Computed values

* BiSbTe3 [P2/m], Zn on Bi's site, an ordered alloy: DFT-HSE06 shortest Zn–Te separation, defect charge -1 2.62 Å, displacement of Zn from the lattice site in charge state -1 1.03 Å